DFT results

Compound, System, Theory, Remark, Energy relative to the start at s = 2.01 Å [meV per 5-atom cell], Energy relative to the start at s = 2.3 Å [meV per 5-atom cell], Energy relative to the start at s = 2.55 Å [meV per 5-atom cell]
α-In2Se3 monolayer, "at +2% biaxial strain, uniform polarization reversal at fixed lattice, starting with the fourfold metal below and sixfold above, s is the path length over all atoms", r2SCAN+rVV10, not checked against measurements, 58.7, 60.0, 60.6